First-principles data

| Compound | Symmetry | Case | Method | Remark | Result | experiment |
|---|---|---|---|---|---|---|
| 2H-SiC | - | - | GGA-PBE | - | calculated energy band gap 2.35 eV | band gap = 3.2 eV (2H) |
| LaRu2P2 | I4/mmm | (101) surface, 3.8 Å film | r2SCAN+rVV10 | - | near-Fermi-level density of states (DOS, window half-width ≈ 0.2 eV) 0.996 states/eV per atom | - |
| Si-XII | - | (11-20) surface plane, 16.4 Å thick hydrogen-passivated film | HSE | - | calculated minimum vertical band gap 0.809 eV | bulk Si (phase not stated): smallest direct gap = 3.4 eV (4 K) |
| W<sub>4</sub>GeSi<sub>7</sub> | No. 38 | Ni substitutional on Si (site 1 of 5), 1 out of 21 | r²SCAN | - | near-Fermi-level density of states (DOS, window half-width ≈ 0.4 eV) 0.278 states/eV per atom | - |
| TaWSe4 | P-6m2 | Mo substituting for W, 1 in 4 | PBE+D3(BJ) | - | substitution energy -0.39 eV | - |
| TiZrS<sub>2</sub>Se<sub>2</sub> | No. 164 | neutral vacant Se site, 24 atoms per supercell, pure elements as reference | rev-vdW-DF2 | - | defect formation energy 3.03 eV | - |
| B1 TiC | - | (001) surface plane, t<sub>film</sub> = 10.8 Å | DFT-LDA | - | calculated energy band gap 0.00 eV | - |
| CoCuSi2 | Pmn21 | (010) surface, 10.4 Å film | MACE-MPA-0 (machine-learned potential) | - | γ<sub>surf</sub> 1.67 J/m2 | - |
| β-CsCl | - | (001) surface plane, t<sub>film</sub> = 3.4 Å | PET-OMAD-S (machine-learned potential) | - | γ<sub>surf</sub> 0.10 J/m2 | - |
| FeNi<sub>2</sub> | No. 139 | (110) surface plane, t<sub>film</sub> = 7.1 Å | GGA-PBE | - | γ<sub>surf</sub> 2.27 J/m2 | - |
| FeSi-type CrSi | - | (001) surface plane, t<sub>film</sub> = 6.8 Å | GGA-PBEsol | doubtful | work function 4.45 eV | CrSi (P213): work function = 3.47 eV (298 K) |
| HgTe | F-43m | - | r²SCAN | doubtful: the k-mesh, or the interpolation on it, may be too coarse | longitudinal wave velocity of the polycrystalline aggregate 2.635 km s⁻¹; polycrystalline shear wave velocity 1.136 km s⁻¹; θ<sub>D</sub> from elastic constants 116.3 K | longitudinal speed of sound = 2.76 km/s (298 K), Debye temperature = 138 K |
| SiGe | No. 45 | As substitutional on Ge, 1 out of 16 | r²SCAN | - | near-Fermi-level density of states (DOS, window half-width ≈ 0.4 eV) 0.171 states/eV per atom | - |
| YInTeSe | No. 160 | (11-20) surface plane, t<sub>film</sub> = 6.3 Å | AM05 | - | VBM depth below vacuum 4.12 eV | - |
| Cu<sub>6</sub>In<sub>3</sub>AlGa<sub>2</sub>O<sub>12</sub> | No. 162 | - | PBE+U | doubtful: it includes the strain energy of another functional's geometry | excess enthalpy over a mechanical mixture of P-3m1 Cu<sub>2</sub>InGaO<sub>4</sub> and P-3m1 Cu<sub>2</sub>InAlO<sub>4</sub> -0.362 meV atom⁻¹ | - |
| Al<sub>6</sub>P<sub>2</sub>As<sub>3</sub>Sb | No. 8 | - | PET-MAD-S 1.6 (machine-learned potential) | - | mean atomic volume 23.1 Å³ per atom | - |
| α-ZrSi | - | (100) surface plane, t<sub>film</sub> = 13.9 Å | GGA-PBEsol | - | γ<sub>surf</sub> 2.60 J/m2 | - |
| SrRuO<sub>3</sub> | No. 62 | (001) surface plane, t<sub>film</sub> = 11.2 Å | r²SCAN | - | near-Fermi-level density of states (DOS, window half-width ≈ 0.2 eV) 0.247 states/eV per atom; spin polarization near the Fermi level -98.77 % | - |
| Ge<sub>3</sub>STe<sub>2</sub> | No. 8 | - | SevenNet-0 (machine-learned potential) | doubtful: it relaxed to a cell whose proportions differ from the given one's by over 8% | VRH shear modulus G 12.07 GPa; VRH Young's modulus 31.11 GPa; ν<sub>VRH</sub> 0.288; longitudinal wave velocity of the polycrystalline aggregate 2.825 km s⁻¹; polycrystalline shear wave velocity 1.540 km s⁻¹; θ<sub>D</sub> from elastic constants 169.5 K | - |
| Ta<sub>3</sub>Nb<sub>5</sub> | No. 47 | - | DFT-LDA | - | enthalpy of formation 0.00 eV atom⁻¹ | - |
| MgCdSSe | No. 156 | - | GGA-PBEsol | - | enthalpy of formation -0.94 eV atom⁻¹ | - |
| KI | Immm | Te substituting for I, under -2.25% of biaxial strain in the (110) plane, 1 in 16 | GGA-PBEsol | doubtful | maximum local spin moment 0.338 Bohr magnetons | - |
| VSiC<sub>2</sub> | No. 156 | - | r2SCAN+SOC | - | near-Fermi-level density of states (DOS, window half-width ≈ 0.4 eV) 0.383 states/eV per atom | - |
| Cd<sub>3</sub>MgZn<sub>2</sub>O<sub>6</sub> | No. 157 | - | HSE06@PBE | - | calculated minimum vertical band gap 1.762 eV | - |